Calculated properties

| Formula | Symmetry | Method | Result |
|---|---|---|---|
| triclinic MnGa$_{2}$Se$_{3}$S | P1 | DFT (r2SCAN) | elastic constant C$_{11}$ 57.5 GPa; elastic constant C$_{12}$ 26.8 GPa; elastic constant C$_{13}$ 34.1 GPa; elastic constant C$_{22}$ 57.5 GPa; elastic constant C$_{23}$ 33.9 GPa; elastic constant C$_{33}$ 60.9 GPa |
| CaB2O2(OH)4 | C2/c | DFT (r2SCAN) | electron effective mass at 14° from the normal to the bc plane 0.53 mₑ; b-axis electron effective mass 0.58 mₑ; electron effective mass at 14° from the c axis 0.59 mₑ |
| Ag2HgSnTe2S2 | C2 | r2SCAN+rVV10 | electric field gradient V$_{zz}$ at S 10.4 ×10²¹ V/m²; electric field gradient asymmetry η at the sulfur nucleus 0.75; S quadrupolar coupling magnitude 17.5 MHz; highest ν$_{NQR}$(S) 9.54 MHz |
| monoclinic La$_{6}$RhPt$_{5}$ intermetallic | C2/m | DFT (r2SCAN) | interband ε$_{2}$ at 0.5 eV 4.1; interband ε$_{2}$ at 0.75 eV 1.7; interband ε$_{2}$ at 1 eV 2.1; interband ε$_{2}$ at 1.25 eV 12; interband ε$_{2}$ at 1.5 eV 26; interband ε$_{2}$ at 2 eV 21 |